First-principles data

Formula, Symmetry, Functional, Remark, Result
triclinic magnesium pyrovanadate, -, PBEsol, without LO-TO splitting, top optical phonon 1022 cm-1
HfSc2Al, P4/mmm, PET-MAD-S 1.6 (machine-learned potential), -, elastic constant C44 79.99 GPa; Poisson's ratio (Hill average) 0.215; longitudinal speed of sound in a polycrystal 4.936 km/s; transverse speed of sound in a polycrystal 2.974 km/s; elastic Debye temperature 352.3 K